Simulation summary

CdZnSe₂ (space group P6₃mc, #186); DFT-r2SCAN; volume 25.7 Å^3/atom
MgHg₂S₃ (space group Cmc2₁, #36); BLYP; calculated minimum vertical band gap 0.576 eV
Sn₂Pb₃Si₃ (space group Cmm2, #35), biaxially strained by +1% in the (001) plane; DFT-r2SCAN (remark: without LO-TO splitting); highest-frequency Γ mode without LO–TO splitting 360 cm-1
SrY2F8 (space group C2/m); PET-MAD-S 1.6 (machine-learned potential); min. optical phonon freq. at Γ (imag. as negative) 40.31 cm-1
InSc2N3 (space group I-4m2), on the lattice of InGa2N3; DFT-HSE06; calculated bandgap energy 3.20 eV
NaAlZrO4 (space group I-4); DFT (LDA); ΔEf -3.09 eV atom⁻¹
VRuNi (space group P-6m2, #187); DFT-r2SCAN; volume 12.4 Å^3/atom
Zn₃RhGa₂ (space group Immm, #71); DFT-PBEsol; volume 15.7 Å^3/atom
HfNi₂Cu (space group P4/mmm, #123); MACE-MPA-0 (machine-learned potential) (remark: without LO-TO splitting); highest-frequency Γ mode without LO–TO splitting 191 cm-1
orthorhombic LaGaO₃, biaxially strained by -0.75% in the (001) plane; DFT-r2SCAN; E_strain 1.212 meV/atom; direction-averaged in-plane stress σip (positive for tension) -2.227 GPa
LaIr₃Ni₂ (space group P6/mmm, #191); DFT-HSE06; calculated bandgap energy 0.00 eV
Sn₆SSe₄Te (space group P3m1, #156); DFT-r2SCAN; volume 28.2 Å^3/atom